Calculations on Sc3Ga2N5 in C2/m with PET-OMAD-S (machine-learned potential) yield a mean atomic volume of 11 Å^3/atom. Calculations on Co2NiRuSi8 in C2/m (-0.5% isotropic strain within the (010) plane) with GFN1-xTB (tight binding) yield a mean atomic volume of 15 Å^3/atom. With PET-OMat-S (machine-learned potential), we obtain for Ge5N8Si in R-3m a mean atomic volume of 10 Å^3/atom. Calculations on CaGaO6SrTa in I-4 (+3.6% isotropic strain within the (001) plane) with DFT-r2SCAN yield a mean atomic volume of 13 Å^3/atom.